DFT results

[LAK ΔSCF on r2SCAN geometries] amorphous indium gallium zinc oxide with an atomic ratio of In:Ga:Zn = 1:1:4, Ga atom (with a share of the trapped electrons; neighbours O at 1.92, 1.93 and 1.94 Å; nearest metal Zn at 2.49 Å; 1.62 Å from the defect) at an O vacancy holding one H (charge -1; as H on metal; the missing O was bonded to 1 Ga and 2 Zn; nearest metals Ga at 1.6 Å, Zn at 1.7 Å, Zn at 2.3 Å, Zn at 3.1 Å and Zn at 3.2 Å) (remark: not checked against measurements; a learned potential made the glass; metals trap two of the electrons, and in HSE06 such forms are almost never as stable as charge +1; without the cell's charged background, about 0.2 eV higher per unit of positive charge): core-level Ga 2p binding-energy shift (relative to its element's mean in the defect-free film) = -0.40 eV
[HSE06 on r2SCAN geometries] Ga-Zn-O in the amorphous phase (Ga:Zn at. ratio 1:2), O atom (bonded to 4 Zn; 2.89 Å from the defect) at an O vacancy (charge 0; the missing O was bonded to 1 Ga and 3 Zn; nearest metals Zn at 1.5 Å, Ga at 1.7 Å, Zn at 2.2 Å, Zn at 2.2 Å and Zn at 3.3 Å) (remark: such values missed their lab check; a learned potential made the glass; the sign means little, as η is near 1): quadrupole coupling C_Q of ¹⁷O = 1.34 MHz
[r²SCAN] cubic V [Im-3m], under [100] uniaxial tensile stress (remark: past the first instability in r2SCAN): stiffness of the softest long-wavelength acoustic wave (at 7.5% tensile strain) = -5.2 GPa, stiffness of the softest long-wavelength acoustic wave (at 10% tensile strain) = -15.1 GPa, stiffness of the softest long-wavelength acoustic wave (at 15% tensile strain) = -38.5 GPa
[r²SCAN] amorphous indium gallium zinc oxide with an atomic ratio of In:Ga:Zn = 3:1:2, Ga atom (with a share of the trapped electrons; neighbours O at 1.90, 1.94 and 1.95 Å; nearest metal Zn at 2.49 Å; 1.61 Å from the defect) at an O vacancy with one H 3.6 Å away (charge -1; as H on metal; the missing O was bonded to 3 In and 1 Ga; the metals nearest to the vacant site are Zn at 1.5 Å, Ga at 1.6 Å, In at 2.5 Å, Zn at 2.8 Å and Zn at 3.5 Å) (remark: not checked against measurements; a learned potential made the glass; it may ionize in a larger cell; metals trap two of the electrons, and in HSE06 such forms are almost never as stable as charge +1; without the cell's charged background, about 0.2 eV higher per unit of positive charge; with the core hole its sign may differ): initial-state Ga 1s binding-energy shift (relative to its element's mean in the defect-free film) = -0.02 eV, initial-state Ga 1s binding-energy shift (relative to the same atom without the defect) = -0.15 eV
[LAK with a full core hole on r2SCAN geometries] amorphous In-Ga-Zn oxide (In:Ga:Zn = 3:2:1), O atom (of a hydroxyl; neighbours Zn at 2.03 Å (which has 3 O), In at 2.23 Å (6 O); H at 0.985 Å; 0.98 Å from the defect) at interstitial H (charge +1; as a hydroxyl; nearest metals Zn at 2.4 Å, In at 2.6 Å, Zn at 2.8 Å, Ga at 3.2 Å and Ga at 3.4 Å), 1 eV broadening, energy scale calibrated to ZnO's measured peak (remark: such values missed their lab check; a learned potential made the glass): onset of the O K-edge absorption (where the cross-section reaches 0.25 Mb) = 533.00 eV, centroid of the O K-edge absorption (over 528 to 548 eV) = 539.08 eV, peak energy of the O K-edge absorption (1st of 3 peaks) = 534.7 eV, peak energy of the O K-edge absorption (2nd of 3 peaks) = 538.7 eV, peak energy of the O K-edge absorption (3rd of 3 peaks) = 545.4 eV
[ωB97M-V/SMD//B3LYP-D4] oxidative attack of HO2⁻ on the Si–Si bond of the Si(SiH3)(OH)2–SiH3 cluster model of Si in water, stepwise oxidative pathway, 1 M etchant, 2 added explicit waters (remark: this method missed its lab check): gas-phase electronic part of the Gibbs energy barrier at 25 °C = 38.4 kJ/mol, continuum solvation part of the Gibbs energy barrier at 25 °C = -15.2 kJ/mol, zero-point part of the Gibbs energy barrier at 25 °C = -4.1 kJ/mol, thermal enthalpy part of the Gibbs energy barrier at 25 °C = 1.3 kJ/mol, entropic (-TΔS) part of the Gibbs energy barrier at 25 °C = -2.5 kJ/mol
[r2SCAN+rVV10] amorphous Si40C44H60 (SiC:H, [H] = 42 at.%), reaction Si-CH3 + HBr → Si-Br + CH4 of one molecule with one Si-CH3 bond, at one 1.88 Å bond picked for a low transition state, with the attacked Si bonded to 4 C, and the leaving C to 3 H and 1 Si at angles of 106°, 108° and 120° to the bond, at the transition state (remark: the glass is a bond-switching model): Bader charge of the attacked Si = 2.74 e, Bader charge of the leaving C = -0.67 e, Bader charge of the molecule's Br = -0.58 e, Bader charge of the transferred H = 0.26 e
[r²SCAN] antipolar orthorhombic (Pbca) Hf0.5Zr0.5O2 with uncompensated vacancies on 3.12% of the O sites, clamped to the polar phase's (111) plane at 0% biaxial strain, in its own lowest orientation, one quasi-random Hf16Zr16O62 cell (remark: not checked against measurements): shortest edge of the pseudocubic cell = 5.042 Å, middle edge of the pseudocubic cell = 5.060 Å, longest edge of the pseudocubic cell = 5.252 Å
[r2SCAN with semicore states] Ga-Zn-O in the amorphous phase (Ga:Zn at. ratio 1:1), Ga atom (bonded to 4 O at 1.81 to 1.93 Å), pristine, quenched model 7 (remark: such values missed their lab check; a learned potential made the glass): quadrupole coupling C_Q of ⁷¹Ga = 18.6 MHz
[r2SCAN ΔSCF on r2SCAN+rVV10 geometries] bare Cu(111), Si atom (bonded to 3 Cl, and to Cu of the surface) of intact adsorbed SiCl3, coverage 1.14 per nm² (remark: its lab check passed, but had no case like this): core-level Si 2p3/2 binding energy (from the Fermi level, calibrated to one measured line) = 101.55 eV
[harmonic transition-state theory on rev-vdW-DF2] decomposition of surface-bound N2H4 to surface-bound NH2NH and H on Ir(111) with 7.8 coadsorbed Cl atoms per nm², surface cell area 1.03 nm² (remark: this method missed its lab check on clean surfaces' barriers; the barrier may be too high, as the path starts above the reactants' lowest state; the layer rearranges into a higher form than its reference, and a lower one may exist; the search may have missed a lower arrangement of the layer; any barrier to entering the layer is left out): log10 of the reaction probability per collision from the gas (300 °C, if the layer doesn't block it) = -0.1
[PBE0-D4//rev-vdW-DF2] solid Al(C5H15N2Si)3 (C5H15N2Si has SMILES CN(C)[N-][Si](C)(C)C), molecular crystal, space group P-1, Z = 4 in the primitive cell, hypothetical structure based on the In analogue (remark: the same calculation in rev-vdW-DF2 missed its lab check on differences between like compounds): static sublimation energy (no vibrations) = 109.2 kJ/mol, sublimation enthalpy at 298 K (estimated as the static energy minus 2RT) = 104.3 kJ/mol, D4 dispersion part of the static sublimation energy = 128.8 kJ/mol